Computed values

Sc6Ni2In in Immm, No. 71, (101) slab, without spin polarization; DFT (r2SCAN); specific surface energy 1.45 J m-2
Sc2InS4 in C2/m, No. 12, (40-1) slab; DFT (r2SCAN); specific surface energy 0.40 J m-2
RbSbTeO6 in Imma, No. 74, (013) slab; DFT (r2SCAN) (remark: may be polar); specific surface energy 1.24 J m-2
Hf2MoAl3 in R-3m, (21-31) surface; DFT (r2SCAN); specific surface energy 2.08 J m-2
Zr5CuBi3 in P63/mcm, No. 193, (10-10) slab; DFT (r2SCAN); specific surface energy 1.03 J m-2
In5Te6 in C2/m, (131) surface; r2SCAN+rVV10; specific surface energy 0.36 J m-2
Ca4In3Ge4 in C2/m, (40-3) surface; r2SCAN+rVV10; specific surface energy 0.86 J m-2
Zn2VN3 in Cmc21, No. 36, (100) slab; r2SCAN+rVV10; specific surface energy 1.37 J m-2
ZnSiBi2 in I-42d, No. 122, (211) slab; r2SCAN+rVV10; specific surface energy 0.64 J m-2
WCoB in Pnma, No. 62, (101) slab, without spin polarization; DFT (r2SCAN); specific surface energy 3.98 J m-2
Mn3Au11 in C2/m, No. 12, (11-1) slab; DFT (r2SCAN); specific surface energy 1.21 J m-2
AgCdSeF in Pmma, No. 51, (212) slab; DFT (r2SCAN) (remark: perhaps lowered by a distortion); specific surface energy 0.14 J m-2
Cu4TeS3 in Pmn21, (210) surface; DFT (r2SCAN); specific surface energy 0.42 J m-2
Nb3Si in I-4, No. 82, (100) slab; DFT (r2SCAN); specific surface energy 2.48 J m-2
Pr2SeS2 in Pnma, No. 62, (100) slab; DFT (r2SCAN); specific surface energy 0.53 J m-2
Ba3Zr2O7 in I4/mmm, (001) surface; DFT (r2SCAN); specific surface energy 0.59 J m-2